With PBEsol+SOC + Landauer transport, we obtain for P solute at the fcc Ir Σ3 (112)[11̄0] STGB (interstitial occupancy, solute areal density of 2.76×10¹⁴ cm⁻²) (remark: the same calculation in r2SCAN missed its lab check on pure metals' clean boundaries; may not be converged) a specific resistance added to the clean boundary's of -0.102 fΩ m², a specific resistance of 0.499 fΩ m², a mean electron reflection probability of 48.7 % and a Landauer conductance per area of 0.9748 ×10¹⁵ S/m².
With PBEsol + Landauer transport, we obtain for silver at a coherent Σ3 (111)[11̄0] twin boundary in face-centered cubic copper (dopant on Cu site, 3.01 dopant atoms/nm²) (remark: the same calculation in r2SCAN missed its lab check on pure metals' clean boundaries; the solute hardly binds there; the solute's site lies off the boundary plane; may not be converged) a specific resistance added to the clean boundary's of 0.0292 fΩ m², a specific resistance of 0.0559 fΩ m², a mean electron reflection probability of 5.86 % and a Landauer conductance per area of 1.049 ×10¹⁵ S/m².
With PBEsol + Landauer transport, we obtain for interstitial F at the Σ5(210)[001] STGB in CsCl-type RuAl (solute coverage 2.51 atoms/nm²) (remark: the same calculation in r2SCAN missed its lab check on pure metals' clean boundaries; the solute changed the boundary's structure; may not be converged) a specific resistance added to the clean boundary's of 0.17 fΩ m², a specific resistance of 1.87 fΩ m², a mean electron reflection probability of 71.5 % and a Landauer conductance per area of 0.3826 ×10¹⁵ S/m².
With PBEsol + Landauer transport, we obtain for Si substituting for Al at the Σ11 (113)[1-10] symmetric tilt grain boundary in L12 Al3Sc (0.9 solute atoms per nm²) (remark: the same calculation in r2SCAN missed its lab check on pure metals' clean boundaries; may not be converged) a specific resistance added to the clean boundary's of -0.020 fΩ m², a specific resistance of 1.70 fΩ m², a mean electron reflection probability of 49.4 % and a Landauer conductance per area of 0.2908 ×10¹⁵ S/m².
With r²SCAN + Landauer transport, we obtain for Mn substituting for Si at the (011) twin boundary in C54 TiSi₂ (0.88 solute atoms nm⁻², cell setting with a shortest and c longest) (remark: this method missed its lab check on pure metals' clean boundaries; what a magnetic solute adds depends strongly on the functional; the functionals differ on the solute's moment; may not be converged) a specific resistance added to the clean boundary's of 0.244 fΩ m², a specific resistance of 1.07 fΩ m², a mean electron reflection probability of 39.6 % and a Landauer conductance per area of 0.3696 ×10¹⁵ S/m².
Calculations on Cu substituting for Ni at the Σ9 (221)[1-10] symmetric tilt grain boundary in CsCl-type NiAl (4.06 solute atoms per nm²) with LAK + Landauer transport (remark: the same calculation in r2SCAN missed its lab check on pure metals' clean boundaries; a lower structure may exist; may not be converged) yield a specific resistance added to the clean boundary's of -0.14 fΩ m², a specific resistance of 1.04 fΩ m², a mean electron reflection probability of 52.4 % and a Landauer conductance per area of 0.5036 ×10¹⁵ S/m².
With PBEsol + Landauer transport, we obtain for S solute at the Σ5 (310)[001] STGB in bcc Mo (interstitial occupancy, solute areal density of 6.37×10¹⁴ cm⁻²) (remark: the same calculation in r2SCAN missed its lab check on pure metals' clean boundaries; the solute changed the boundary's structure; may not be converged) a specific resistance added to the clean boundary's of 0.709 fΩ m², a specific resistance of 1.35 fΩ m², a mean electron reflection probability of 63.0 % and a Landauer conductance per area of 0.4680 ×10¹⁵ S/m².
With PBEsol + Landauer transport, we obtain for C solute at the (202̄1)[12̄10] STGB in hcp Ru (interstitial occupancy, solute areal density of 4.18×10¹⁴ cm⁻²) (remark: the same calculation in r2SCAN missed its lab check on pure metals' clean boundaries; may not be converged) a specific resistance added to the clean boundary's of 0.046 fΩ m², a specific resistance of 0.518 fΩ m², a mean electron reflection probability of 43.7 % and a Landauer conductance per area of 0.8425 ×10¹⁵ S/m².
Calculations on Cl substituting for Co at the Σ3 (112)[1-10] symmetric tilt grain boundary in fluorite CoSi2 (0.96 solute atoms per nm²) with LAK + Landauer transport (remark: the same calculation in r2SCAN missed its lab check on pure metals' clean boundaries; may not be converged) yield a specific resistance added to the clean boundary's of 0.33 fΩ m², a specific resistance of 2.13 fΩ m², a mean electron reflection probability of 63.2 % and a Landauer conductance per area of 0.2965 ×10¹⁵ S/m².
With r²SCAN + Landauer transport, we obtain for Si-for-Ni substitution at the (011) twin boundary of MnP-structure NiSi (solute coverage 1.51 atoms/nm²) (remark: this method missed its lab check on pure metals' clean boundaries; may not be converged) a specific resistance added to the clean boundary's of -0.020 fΩ m², a specific resistance of 1.82 fΩ m², a mean electron reflection probability of 50.6 % and a Landauer conductance per area of 0.2782 ×10¹⁵ S/m².
Calculations on F at the Σ3 (112)[1-10] symmetric tilt grain boundary in fcc Rh (substituting for Rh, 2.83 solute atoms per nm²) with PBEsol + Landauer transport (remark: the same calculation in r2SCAN missed its lab check on pure metals' clean boundaries; may not be converged) yield a specific resistance added to the clean boundary's of 0.113 fΩ m², a specific resistance of 0.498 fΩ m², a mean electron reflection probability of 53.4 % and a Landauer conductance per area of 1.072 ×10¹⁵ S/m².